We ran PBEsol (partly with r2SCAN force constants) + T-matrix and Boltzmann transport on C replacing Se in zinc-blende ZnSe [F4̄3m, No. 216] (charge state -2, free-carrier scattering neglected) (remark: the same calculation in r2SCAN missed its lab check on dopants that give free carriers; the defect's scattering is probably a little low) and found that its lattice heat conductivity for 1 × 10¹⁷ defects per cubic centimetre at room temperature is 18.1 W/(m K), its phonon thermal conductivity at room temperature and a defect density of 1 × 10¹⁸ cm⁻³ is 18.1 W/(m K), its phonon thermal conductivity at room temperature and a defect density of 1 × 10¹⁹ cm⁻³ is 17.5 W/(m K), its lattice thermal conductivity (LTC) with 1 × 10^20 defects/cm^3 at room temperature is 14.4 W/(m K) and its phonon thermal conductivity at room temperature and a defect density of 1 × 10²¹ cm⁻³ is 7.64 W/(m K).